Ir₁₂Co₂Ni [I4/m], (001) plane strained biaxially by +0.8% / rMS-RPBEl / magnetization M: 0.32 μB/atom
Ge2Sn9C5 [R3m] / DFT (r2SCAN) / volume: 20.4 Å^3/atom
Y₃FeIn₅ [P6̄2m] / DFT (PBEsol) (remark: not the ground state) / lowest zone-centre optic mode frequency (negative when imaginary): 71.74 1/cm
MnNi₇ [Fm3̄m], at p = 16 GPa / DFT-LDA / DOS within ~0.2 eV of E_F: 1.525 states/eV per atom / spin polarization ratio near the Fermi energy: -31.39 % / maximum local spin moment: 2.590 μB
Na₂SiSe₃ [P2₁/c] / hybrid DFT (HSE06) / formation energy from the elements: -0.96 eV/atom
Co₅Ir [P4/mmm] / DFT (PBEsol) / volume: 11.1 Å^3/atom
NbS₂ [Pa3̄] / r²SCAN+rVV10 / DOS within ~0.4 eV of E_F: 0.927 states/eV per atom
SrMn₃O₄ [Cmmm] / DFT (r2SCAN) / magnetization M: 1.44 μB/atom
AsS₂ [C2/m], +2% [010] uniaxial strain / GLLB-SC / direction-averaged hole mass m_h (harmonic mean): 0.451 mₑ
CoNi3Al4 [Pmmm], +2% biaxial strain in the (100) plane / MACE-MPA-0 (machine-learned potential) / volume: 12.1 Å^3/atom
Sc2O3 [C2/m], +3.6% shear strain between [001] and [010] / DFT (PBEsol) / direction-averaged hole mass m_h (harmonic mean): 2.527 mₑ / strain energy per atom: 3.199 meV/atom / σ_shear: 2.377 GPa
Bi₂Si₃O₉ [P6₃/m] / rev-vdW-DF2 / formation energy from the elements: -2.42 eV/atom